Calculated properties

Within PET-MAD-S 1.6 (machine-learned potential), AgCu2Sn [Fm-3m, No. 225] (+4.5% (111) biaxial strain, out-of-plane dimension fixed) is found to have an energy relative to the unstrained cell of 43.36 meV/atom and a mean in-plane stress, positive in tension of 8.892 GPa.